DFT results

Q: What does DFT (PBE) give for PbZrO3 (P4mm) (+2.4% biaxial strain in the (100) plane)?
A: The strain energy E_s is 9.697 meV atom⁻¹ and the ⟨σ_∥⟩ (tension positive) is 3.964 GPa.

Task: estimate the DFT (PBE) result for InGaP2 (P3m1) (+5.4% shear strain between [1-100] and [11-20]).
Answer: strain energy E_s 8.187 meV atom⁻¹ and τ_shear 2.018 GPa